{"formula": "Al3YN4", "sg": "Cm", "case": "point defect C_Al, atomically ordered alloy, substitution at the 2a Wyckoff site, 4 neighbouring N atoms, average site–N distance 1.96 Å", "xc": "r²SCAN with HSE06 band edges", "remark": "the host's gap may be too narrow; this method missed its lab check", "transition level (+/−) above Ev [eV]": 2.59, "transition level (+/−) below Ec [eV]": 1.12}
{"formula": "dissociation of adsorbed HCO into adsorbed CO and H on Mo(110)", "xc": "rev-vdW-DF2", "transition-state C–H bond length for the bond being broken [Å]": 1.42, "TS imaginary mode frequency with a frozen slab (absolute value) [cm-1]": 581, "Bader charge on the adsorbate in the transition state (net) [e]": -1.01, "ZPE correction to Ea,fwd [eV]": -0.13}
{"formula": "reaction Ru(PhEt)(chd)* → Ru(PhEt)* + chd* on Ru(0001) precovered with 7.5 NH per nm²", "case": "1.59 nm² cell, PhEt: ethylbenzene, chd: 1,3-cyclohexadiene", "xc": "optB88-vdW//rev-vdW-DF2", "remark": "the same calculation in rev-vdW-DF2 missed its lab check on clean surfaces' barriers; the clean surface's value is doubtful; DFT didn't follow the whole path; it binds differently on the clean surface", "change in transition-state energy from the clean surface, with both energies relative to the gas [eV]": 1.01}
{"formula": "gaseous SnCl3(OAc)", "case": "name: (acetato)trichlorotin", "xc": "ωB97M-V//ωB97X-D3(BJ)", "proportion of Cl 3p character in the vertically ionised molecular orbital [%]": 99, "r_rms of the orbital vacated on vertical ionisation [Å]": 2.0}
{"formula": "clean monoclinic ZrO2(-111) slab", "case": "F atom (bonded to 2 Zr of the surface) of reacted ClF3 (split into ClF (on O and Zr) and 2 × F (on Zr)), coverage 0.75 × 10¹⁴ cm⁻²", "xc": "PBEsol ΔSCF on r²SCAN+rVV10 geometries", "remark": "its lab check passed, but had no case like this; other products may be lower", "BE(F 1s) relative to E_vac of the surface prior to adsorption (single-line experimental calibration) [eV]": 689.63}
{"formula": "clean Si0.5Ge0.5(001)-2×1, strained to the lattice of Si (−2.0%)", "case": "reaction AsH3(g) → AsH2* + H* (dissociative adsorption; AsH2 goes to the Ge atom and H to the Si atom) at the two atoms of one dimer (bare Si and bare Ge), 2.36 nm² cell", "xc": "rev-vdW-DF2//r²SCAN+rVV10", "remark": "not checked against measurements; one random arrangement of the alloy; the adsorbed state is at another site", "binding energy before reaction (negative if bound) [eV]": -0.89}
{"formula": "reaction SiH3I* → SiH3* + I* on Si-terminated ZrSi2(021) (axes c < a < b)", "xc": "optB88-vdW//rev-vdW-DF2", "remark": "the same calculation in rev-vdW-DF2 missed its lab check", "activation barrier relative to the adsorbed reactant [eV]": 0.04, "transition-state energy relative to the gas-phase reactant [eV]": -0.55}
{"formula": "Ta", "sg": "Im-3m", "case": "free-standing 1.82 nm thick (100) film, 11 atomic layers, 300 K, current along [001]", "xc": "RPBE on rescaled r²SCAN geometries", "remark": "not checked against measurements", "G_ball/W (ΔEF = -0.2 eV) [G₀/nm]": 33.7, "G_ball/W (ΔEF = -0.1 eV) [G₀/nm]": 32.7, "G_ball/W (ΔEF = +0.1 eV) [G₀/nm]": 24.2, "G_ball/W (ΔEF = +0.2 eV) [G₀/nm]": 22.1}